HI adsorbed on Rh(111) precovered with 6.0 I per nm², 1.01 nm² cell | rev-vdW-DF2 | nearest surface Rh distance from adsorbate I 2.69 Å | I–H bond length in the adsorbate 1.72 Å